DFT-LDA gives 2H-TaS2 (P63/mmc) a DOS near E_F (about ±0.2 eV) of 0.766 states/eV per atom.
DFT-LDA gives the (001) surface of CdSb (Pbca) (13.1 Å film) an IP of 4.64 eV.
r2SCAN meta-GGA predicts that Fe7NiB4 (Amm2, orthorhombic) (remark: doubtful: it includes the strain energy of another functional's geometry) has a formation enthalpy of -0.23 eV/atom.
mBJ gives Pb_Al (4-fold site) in GaAlO3 (Cm, monoclinic) (doped with 25% lead) a total spin magnetic moment of the cell of 1 μB and a largest local spin magnetic moment μ_spin of 0.234 μB.
r2SCAN+D3(BJ) predicts that the (1 0 0) surface of α-cadmium(II) sulfate (Pmn2_1, orthorhombic) (film 13.2 angstroms in thickness) has a conduction band minimum below the vacuum level of 4.62 eV.
PBEsol+D3 predicts that the (11-20) surface of B4 magnesium selenide (film 8.4 angstroms in thickness) has a conduction band minimum below the vacuum level of 3.44 eV.
r2SCAN+D4 predicts that Bi2Sb2Se3Te3 (Pm, monoclinic) (remark: doubtful: it includes the strain energy of another functional's geometry) has a formation enthalpy of -0.24 eV/atom.
DFT (PBE) predicts that Cd5S3SeTe (R3m, rhombohedral) has a calculated bandgap energy of 0.00 eV.
DFT (PBEsol) predicts that the (0 1 0) surface of double perovskite MgLa2TiO6 (film 8.4 angstroms in thickness) has a surface energy per unit area of 1.17 J/m².
DFT (PBE) gives the (010) surface of Pt2GeSi (Pmc21) (18.3 Å film) a WF of 4.61 eV.
MACE-MPA-0 (machine-learned potential) predicts that the (1 0 0) surface of SnCO4 (I-4, tetragonal) (film 7.3 angstroms in thickness) has a surface energy per unit area of 0.42 J/m².
PBE+D3(BJ) gives WMoSe2Te2 (P3m1, trigonal) an a-axis lattice constant of 3.382 angstrom and a length of lattice vector c of 13.23 angstrom.